Calculated properties

ferroelectric Pca2_1 Hf0.5Zr0.5O2(001) film sandwiched between Mo(110) electrodes under short-circuit conditions, 8 cation planes thick, ordered alloy, bcc Mo strained to fit the film, abrupt single-domain model, polarization counted from cubic fluorite, with 1/2 N added for each outermost cation at its top interface, at the top electrode / PBEsol with a finer k-mesh on r2SCAN+rVV10 geometries (remark: the same calculation in r2SCAN+rVV10 missed its lab check; includes any change in the interface's bonding) / n-type SBH difference between polarization states (away from minus toward the electrode): -0.11 eV
unmodified anatase TiO2(101), ligand transfer O* + SOCl2 → O-SOCl* + Cl*, which hands Cl to a top Ti atom (originally bonded to 5 O), surface unit cell of 1.55 nm² / r2SCAN+rVV10 / difference in zero-point energy between the transition state and the adsorbed state (TS minus adsorbed): -0.03 eV / ΔZPE of the transition state relative to the separated reactants: -0.01 eV / ΔZPE of adsorption before reaction: 0.03 eV / change in zero-point energy from the separated reactants to the product: 0.02 eV
single Mo adatom on Ta(110) with 0.25 ML Sb substituted into the top layer / r2SCAN+rVV10 (remark: this method missed its lab check on metal adatoms; the added element's arrangement is assumed; one such structure, met by chance) / adsorption energy of the atom from vacuum, after it has incorporated into or reconstructed the surface: -6.579 eV
HfO2 in the monoclinic P21/c phase with cation-site fractions of 6.25% Gd and 3.12% Ce and a compensating O-site vacancy fraction of 1.56%, fully relaxed Hf29Gd2CeO63 supercell, one special quasi-random structure / HSE06 (remark: not checked against measurements) / pseudocubic short-axis length: 5.161 Å / second-longest pseudocubic lattice parameter: 5.204 Å / largest of the three pseudocubic cell lengths: 5.323 Å
N,N'-diisopropylformamidine adsorbed on bare Cu(111), coverage 0.67 per nm², intact / vdW-DF2 (remark: the same calculation in r2SCAN+rVV10 missed its lab check) / electronic adsorption energy ΔE_ads, exothermic negative: -0.92 eV
amorphous Ga-Zn oxide (Ga:Zn = 1:2), Zn atom (bonded to 4 O; 3.75 Å from the defect) at an O vacancy (charge 0; the missing O was bonded to 1 Ga and 2 Zn; nearest metals Zn at 1.4 Å, Ga at 1.5 Å, Zn at 2.2 Å, Ga at 3.2 Å and Ga at 3.5 Å) / HSE06 on r2SCAN geometries (remark: such values missed their lab check; a learned potential made the glass; the sign means little, as η is near 1) / C_Q(⁶⁷Zn): -19.9 MHz
amorphous HfO2 with 6.7 F/nm², etch step *HfF4 + HF(g) → *HfF4-F + H (on 1 O) (HF splitting its H-F bond), initial first coordination shell of one Hf: O at 1.96, 2.03, 2.03 Å and F at 2.16, 2.18, 2.25, 2.43 Å, in-plane cell area 1.19 nm² / r2SCAN+rVV10 (remark: one patch of a glass that a learned potential made; one site of one small amorphous model; the saddle covers only a later part of the step; the surface is metastable, as it has a lower form) / Bader charge of the reacting Hf atom at the transition state: 2.77 e / Bader charge of the reacting O atom at the transition state: -1.35 e / Bader charge of the reacting F atom at the transition state: -0.75 e / Bader charge of the reacting H atom at the transition state: 0.67 e
Be-doped wurtzite ZnO with Be on 25% of cation sites, (0001) film, equibiaxial strain 0%, one SQS realization, cell contents Zn36Be12O48 / PBEsol (remark: not checked against measurements) / a-axis lattice constant: 3.092 Å / lattice parameter c: 4.992 Å
aqueous Ge–Ge bond scission in the Ge model cluster Ge(GeH3)(OH)2–GeH3 by HF, 3 added explicit waters, c(etchant) = 1 mol/L, along the associative path / r2SCAN-D4/SMD//B3LYP-D4 (remark: this method missed its lab check; ωB97M-V's barriers for Ge and SiGe are far above those from measured etch rates) / ΔG‡ at 25 °C (maximum rise in G from the reactants or any prior minimum): 120.7 kJ/mol / log10 k (Eyring, per bond, k in s⁻¹, 25 °C, 1 M etchant): -8.3
NiSi2 in No. 225, shear displacement of 1/2[1-10] across the (111) slip plane, interlayer gap 1.55 Å at the cut, pre-compressed by 3% along the slip-plane normal, stress held constant and its work counted / r2SCAN (remark: not checked against measurements) / γ_us (normal and lateral relaxation): 1101 mJ/m² / fractional slip displacement at the energy maximum, with lateral as well as normal relaxation: 0.68
N4Si3, struck N lattice atom, β-Si3N4 structure, PKA off the threefold axes with 3 Si neighbors, 182-atom supercell, 0 K, recoil away from one neighbor at ~3° to that bond axis, 54° from the direction to a bonded neighbor, 93° from the c axis, impact parameter 0.2 Å with the N atom 4.2 Å ahead, single trajectory, PKA energy 20.6 eV / RPBE on r2SCAN geometries (remark: not checked against measurements) / stored energy of the relaxed damage: 9.60 eV
B20 CoSi(001)/O/B20 CoSi(001) junction with 2.6 O atoms/nm², bottom-up layer sequence, 0° between close-packed rows / r2SCAN + Landauer transport (remark: this method missed its lab check on sharp joins of pure metals; an idealized interface; may not be converged; sensitive to the cell, as the crystal has few channels) / specific resistance: 32.3 fΩ m² / mean reflection coefficient for electrons: 68.0 % / Landauer–Büttiker conductance per unit area: 0.02106 ×10¹⁵ S/m²
clean Ru(0001) surface, C atom (in C2H6FSi; bonded to 3 H and Si; one of 2 alike) of reacted SiMe3F (split into C2H6FSi (on Ru) and CH3 (on Ru)), at a coverage of 0.99/nm² / r2SCAN+rVV10 (remark: other products may be lower) / length of the C–H bond: 1.09 Å / length of the C–Si bond: 1.88 Å / height relative to the topmost heavy atom of the surface before adsorption: 3.4 Å
α-cristobalite SiO2(101) with 4.9 single silanols per nm², etch step (*O)3Si(OH) + HF(g) → (*O)2SiF(OH) + *OH (HF breaking the Si-O back bond, with a neighbouring group of the surface as the proton's relay), 1.63 nm² cell / rev-vdW-DF2//r2SCAN+rVV10 (remark: r2SCAN+rVV10 missed its lab check on barriers; a lower path may exist) / E_a from the adsorbed state: 2.08 eV / TS energy relative to separated reactants: 1.43 eV / activation barrier in the reverse direction: 1.13 eV
cubic diamond (C), substitutional Si atom, zero net charge / r2SCAN / distance between Si and its 4 nearest C neighbours: 1.72 Å / spring constant along the Si–C axis for each of the 4 nearest C atoms: 28.8 eV/Å²
MoSi2 in No. 139, Ta substituting for Mo at the (110) stacking fault, R = 1/4[1-11] / PBEsol on r2SCAN geometries (remark: not checked against measurements) / ΔE_seg (site adjacent to the fault plane, nearest position, negative = segregation favored): 0.016 eV / E_seg at the most stable site near the fault, negative for binding: -0.066 eV
HO2⁻ binding to [Co(H2O)6]³⁺ in water (giving [Co(HO2)(H2O)5]²⁺ + H2O), ligand, in any protonation state: peroxide / LC-ωPBE-D3(BJ)/SMD//B3LYP-D4 with no outer waters (remark: the same calculation in ωB97M-V/SMD missed its lab check; the method's mean absolute error on like measurements is 8.8 log units; a ligand is largely a radical, so the oxidation state is only formal) / lg K for complex formation at 25 °C: 42.1
proton bonded to O at the 180° domain wall on (100) in polar orthorhombic (Pca2₁) Hf0.5Zr0.5O2, with the tetragonal pattern reversed and the polar layers in register, cations ordered in planes that alternate along c, charge +1, defect at (0.25, 0.75, 0.25) of the non-polar parent's cell, 3-fold O site, one defect per 51 Å² of wall / HSE06 on r2SCAN+rVV10 geometries (remark: not checked against measurements; uncorrected for its images' field, which can attract the wall) / E_bind (defect–wall, positive when attractive): 0.378 eV / magnitude of the energy change of the defect from one domain to the other: 0.004 eV
damiaoite (In2Pt) / PBEsol / cell parameter a: 6.373 Å [observed: a = 6.36 Å (CaF2 type)]
cyclic adsorbate cyclo[CH(O)CHCHCHCHCH] on an Ir(211) slab / rev-vdW-DF2 (remark: this method missed its lab check) / formation energy referenced to gas-phase H2O, CH4 and H2: 4.60 eV
amorphous InGaZnO4 of low density (5.53 g/cm³), O atom (bonded to 2 In, 1 Ga and 1 Zn at 1.82 to 2.49 Å), defect-free, quenched sample 2 / r2SCAN with semicore states (remark: such values missed their lab check; a learned potential made the glass) / ¹⁷O quadrupole coupling constant (C_Q): 2.96 MHz
Yb-doped wurtzite AlN with Yb on 16.7% of cation sites, fully relaxed Al40Yb8N48 supercell, one special quasi-random structure / LDA (remark: not checked against measurements) / a-axis lattice constant: 3.194 Å / lattice parameter c: 5.010 Å
Zr2Ga3 in Fdd2, r2SCAN structure, axes c < a < b / PBEsol / areal ballistic conductance for transport normal to the (001) plane: 0.486 ×10¹⁵ S/m² / areal ballistic conductance for transport normal to the (100) plane: 0.337 ×10¹⁵ S/m² / areal ballistic conductance for transport normal to the (010) plane: 0.308 ×10¹⁵ S/m² / areal ballistic conductance for transport normal to the (110) plane: 0.335 ×10¹⁵ S/m² / areal ballistic conductance for transport normal to the (101) plane: 0.450 ×10¹⁵ S/m² / areal ballistic conductance for transport normal to the (011) plane: 0.465 ×10¹⁵ S/m²
zincblende Ge0.5Si0.5 in No. 216, Mn dopant on a Si site, ordered supercell, q = 0, 3 unpaired spins, defect density 1e20 cm⁻³ / r2SCAN + T-matrix and Boltzmann transport (remark: this method missed its lab check; leaves out scattering by the defect's spin or reorientation; rough, as its electronic state depends on the k-points; the real, disordered material conducts heat much less well; sensitive to a small gap between the defect's levels) / mean phonon-defect scattering rate at 0.5 THz (mass perturbation only): 0.0013 ns⁻¹ / mean phonon-defect scattering rate at 1 THz (mass perturbation only): 0.023 ns⁻¹ / mean phonon-defect scattering rate at 1.5 THz (mass perturbation only): 0.14 ns⁻¹ / mean phonon-defect scattering rate at 2 THz (mass perturbation only): 0.69 ns⁻¹ / mean phonon-defect scattering rate at 3 THz (mass perturbation only): 8.2 ns⁻¹ / mean phonon-defect scattering rate at 4 THz (mass perturbation only): 5.1 ns⁻¹